First-principles data

Crystal	Case	Theory	Remark	ICOHP_avg of unbroken back bonds to Ni and Si (pre-modification, surface Si that bonds to 1 added Cl) [eV]	Mean ICOHP of the unbroken Si–Ni and Si–Si backbonds after surface modification (surface Si bound to 1 of the added Cl atoms) [eV]
NiSi(010) (Pnma, b < a and b < c) with 14.2 Cl atoms per nm² adsorbed on the clean surface	1.13 nm² cell	r2SCAN+rVV10	a rebuilt layer, which a real surface needn't reach; from a provisional projection; the starting surface has a lower form	-2.22	-2.10